At the HSE06 on r2SCAN geometries level, a hydroxyl's H at an O vacancy holding two H (charge +2) in amorphous indium-zinc oxide (1:5 In:Zn) (remark: such values missed their lab check, which had only other elements; a learned potential made the glass; some sites include a lasting rearrangement of the glass) shows an avg. absolute ²H QCC (C_Q, 6 sites) of 0.201 MHz, a smallest absolute ²H quadrupole coupling constant C_Q among 6 sites of 0.139 MHz, a max abs(C_Q) for ²H over 6 sites of 0.281 MHz and a spread (1 s.d.) in the absolute value of the nuclear quadrupole coupling constant C_Q of ²H among 6 sites of 0.056 MHz.